The etch step (*O)2Si(OH)2 + H2O(g) → (*O)Si(OH)3 + *OH (H2O breaking the Si-O back bond, with a neighbouring group of the surface as the proton's relay; once the site has reacted with 1 H2O) on α-cristobalite SiO2(101) with 4.9 single silanols per nm² (1.63 nm² cell) was studied in r²SCAN+rVV10 (remark: charges from the smooth valence density), where its total Bader charge of the gas-derived atoms at the transition state equals -0.06 e.